First-principles data

| compound | symmetry | case | method | remark | result |
|---|---|---|---|---|---|
| orthorhombic PtTiO$_{4}$ | Cmmm | - | r²SCANh | - | E$_{f}$ -1.98 eV per atom |
| Bi7CoAl4O18 | P1 | - | r²SCAN+rVV10 | - | volumetric mass density 8.24 g/cm³; E$_{compound}$ − E$_{competing}$ phases 86 meV/atom; cohesive energy 4.92 eV per atom |
| CuW2O6 | P4mm | - | r²SCAN | - | net magnetic moment μ 0.00 μB/atom |
| monoclinic Ba$_{3}$B$_{19}$O$_{7}$ | P2$_{1}$ | - | r²SCAN | - | net magnetic moment μ 0.00 μB/atom |
| trigonal Zn$_{3}$SnSe$_{5}$ | P3m1 | - | r²SCAN+rVV10 | - | atomic volume 23.7 Å³/atom |
| tetragonal MgAlON | P4/mmm | - | r²SCAN | - | elastic shear modulus 181 GPa; E 424 GPa |
| triclinic Zn$_{2}$MoO$_{5}$ | P$\bar{1}$ | - | r²SCAN | - | volumetric mass density 5.08 g/cm³; E$_{compound}$ − E$_{competing}$ phases 53 meV/atom; cohesive energy 4.69 eV per atom |
| monoclinic CeScCdH$_{7}$ | C2/m | - | r²SCAN+rVV10 | - | atomic volume 9.9 Å³/atom |
| monoclinic CdAlGeAs$_{3}$ | Cc | - | r²SCAN+rVV10 | - | E$_{f}$ -0.27 eV per atom |
| LiSr2BiTe | P4/nmm | - | vdW-DF3-opt2 | - | computed direct band gap 0.37 eV |
| Cu7MgRh6O14 | P-1 | - | r²SCAN | - | K$_{0}$ 173 GPa |
| monoclinic NbWO$_{5}$ | C2/c | - | r²SCAN+U | - | net magnetic moment μ 0.00 μB/atom |
| monoclinic Ba$_{2}$Si(BF$_{4}$)$_{2}$F$_{6}$ | C2/m | - | r²SCAN | - | atomic volume 12.8 Å³/atom |
| tetragonal Y$_{3}$HfPt$_{4}$PbBi$_{3}$ | P$\bar{4}$m2 | - | r²SCAN | - | K$_{0}$ 105 GPa |
| orthorhombic CrMn$_{2}$Pd | Pmma | - | r²SCAN | - | atomic volume 14.5 Å³/atom |
| wurtzite-derived Mg$_{2}$SbN$_{3}$ | - | (0 0 1) face | r²SCAN | may be polar | surface formation energy 1.68 J/m² |
| cubic V$_{5}$SiO$_{8}$ | F$\bar{4}$3m | - | r²SCAN+U | - | atomic volume 10.4 Å³/atom |
| K2Pt3TiCl12 | P-1 | - | r²SCAN | - | K$_{0}$ 12 GPa |
| hexagonal SrMnO$_{3}$ | P6$_{3}$/mmc | - | r²SCAN+U | - | elastic shear modulus 97 GPa; E 242 GPa |
| triclinic ScMoSbO$_{6}$ | P$\bar{1}$ | - | r²SCAN | - | E$_{f}$ -2.41 eV per atom |
| trigonal SnTe$_{3}$ | P$\bar{3}$m1 | - | r²SCAN+rVV10 | - | atomic volume 32.3 Å³/atom |
| orthorhombic MgCoNi | Imma | (1 0 3) face | r²SCAN | - | surface formation energy 1.85 J/m² |
| Sr3NiO5 | C2/m | - | r²SCAN+U | - | E$_{f}$ -2.37 eV per atom |
| tetragonal TiMo$_{2}$Mn$_{2}$Ru$_{4}$Zn$_{2}$Sb | I4/mmm | (1 0 0) face | r²SCAN | - | WF 4.48 eV |
| monoclinic Nd$_{4}$Cu$_{5}$O$_{11}$ | C2/m | - | r²SCAN+U | - | E$_{f}$ -2.24 eV per atom |
| orthorhombic Mo$_{2}$PdCu | Pmma | - | r²SCAN | - | volumetric mass density 10.32 g/cm³; E$_{compound}$ − E$_{competing}$ phases 28 meV/atom; cohesive energy 4.85 eV per atom; density of states at the Fermi energy 0.50 per eV per atom |
| rhombohedral NbSiSe$_{3}$ | R$\bar{3}$ | bands: r2scan, kelvin: 600 | r²SCAN+DMFT on the frontier bands at 600 K, paramagnetic | - | paramagnetic gap from DMFT on the frontier bands 0.0 eV; single-axis long-lived local moment of the paramagnetic phase with the frontier bands treated in DMFT 0.9 μB |
| orthorhombic Ca$_{2}$Au$_{2}$O$_{3}$ | Pmm2 | - | r²SCAN | - | E$_{compound}$ − E$_{competing}$ phases 79 meV/atom; density of states at the Fermi energy 0.11 per eV per atom |
| PdHf2O6 | Pnma | - | HSE | - | net magnetic moment μ 0.00 μB/atom |
| monoclinic LiInAlSi$_{2}$N$_{5}$ | P2$_{1}$ | - | HSE | - | E$_{f}$ -1.00 eV per atom |
| VW4Si3 | I4/mcm | (100) surface | r²SCAN | - | WF 4.22 eV |
| monoclinic K$_{5}$Sr$_{3}$Nb$_{4}$Mo$_{4}$O$_{24}$ | C2 | - | r²SCAN | - | volumetric mass density 5.26 g/cm³; E$_{compound}$ − E$_{competing}$ phases 7 meV/atom; cohesive energy 5.82 eV per atom; density of states at the Fermi energy 0.15 per eV per atom |